First-principles data

We ran GGA-PBEsol on wurtz-stannite MgCu$_{2}$SiS$_{4}$ (-1% biaxial strain in the (001) plane) and found that its mean electron effective mass is 0.23 electron masses.
When BF$_{2}$ (P2$_{1}$/c) (at 1 GPa) is calculated with DFT-LDA, the calculated smallest direct gap is 4.690 eV.
We ran PET-MAD-S 1.6 (machine-learned potential) on CdScAlSe$_{2}$Te$_{2}$ (C2) and found that its formation energy is -0.97 eV per atom.
We ran HSE06 hybrid DFT on Zr2AgAuIn4 (Amm2) and found that its volume is 20.9 Å³ per atom.